First-principles data

[LAK with a full core hole on r2SCAN geometries] amorphous InGaZnO4, O atom (neighbours Zn at 2.02 Å (which has 4 O), In at 2.11 Å (5 O), In at 2.12 Å (5 O), In at 2.27 Å (5 O); 2.54 Å from the defect) at an O vacancy (charge +2; the missing O was bonded to 3 In; nearest metals In at 2.1 Å, In at 2.2 Å, In at 2.2 Å, Zn at 3.0 Å and In at 3.2 Å), 1 eV broadening, energy scale calibrated to ZnO's measured peak (remark: such values missed their lab check; a learned potential made the glass): onset energy of the oxygen K-edge NEXAFS spectrum at the 0.25 Mb level = 531.51 eV, intensity-weighted mean energy of the O K-edge absorption (528–548 eV) = 538.25 eV, location of the 1st of 3 maxima in the O K-edge absorption cross-section = 533.4 eV, photon energy of O K-edge absorption peak 2 of 3 = 536.8 eV, energy of the 3rd of 3 peaks in the O K-edge XAS spectrum = 542.5 eV